{"compound": "In2Cu2Hf2SeS5", "space_group": "Pm", "method": "PBEsol", "remark": "doubtful: the gap is so narrow that the bands may be inverted", "harmonic mean of the directional hole effective masses [m₀]": 0.368}
{"compound": "CaPtGe", "space_group": "Imm2", "system": "Ni substituting for Pt, 1 in 8", "method": "r2SCAN", "lattice parameter a [Å]": 4.316, "b lattice parameter [Å]": 7.302, "unit-cell parameter c [Å]": 7.450, "avg. dopant–NN distance (3 neighbors) [Å]": 2.439, "ΔV_atom/V_atom [%]": -1.031}